When Ta at the Ir(111)/α-Al2O3(0001) coincidence interface with Al-terminated α-Al2O3 (A = 0.77 nm² per solute, coincidence lattice of 3:1 surface meshes, azimuthal rotation 30°, Al2O3 strained by -1.1% and -1.1%) is calculated with r2SCAN (remark: not checked against measurements; an idealized interface, with no sites tried inside the Al2O3; the cell's two interfaces act on each other across the thin layer), the solute segregation energy to the free Ir fracture surface relative to a substitutional site in bulk Ir (negative if bound) is -0.45 eV.